First-principles data

CH₃CH₂OH* on Cl-precovered Ir(111), 7.8 Cl nm⁻², cell cross-section 1.03 nm^2 | rev-vdW-DF2 (remark: the layer rearranges into a higher form than its reference, and a lower one may exist; the search may have missed a lower arrangement of the layer) | d(O_ads–Ir_surf), shortest 2.12 Å | internal C-H bond length of the adsorbate 1.10 Å | intramolecular C–C bond length of the adsorbed species 1.51 Å | internal C-O bond length of the adsorbate 1.45 Å | internal O-H bond length of the adsorbate 1.00 Å